Q: What does r2SCAN give for CrMo17N36 (No. 160)?
A: The formation energy is -0.39 eV/atom.

Experiment gives IrS2 (Pnma) a formation enthalpy of -133.1 kJ/mol (298.15 K).
Task: estimate the r2SCAN result for IrS2 (No. 62).
Answer: formation energy -0.53 eV/atom

Task: estimate the r2SCAN+rVV10 result for Os (P63/mmc).
Answer: formation energy 0.00 eV/atom

Task: estimate the r2SCANh result for ScMoO4 (No. 60).
Answer: formation energy -2.81 eV/atom

Task: estimate the PBEsol result for YRhO3 (No. 62).
Answer: formation energy -2.26 eV/atom

Task: estimate the r2SCAN result for ThCoSi3 (No. 107).
Answer: formation energy -0.64 eV/atom

Task: estimate the r2SCAN result for Dy3Fe2Si3 (Cmcm).
Answer: formation energy -0.65 eV/atom

Task: estimate the r2SCAN result for hcp Mg (P63/mmc).
Answer: formation energy 0.00 eV/atom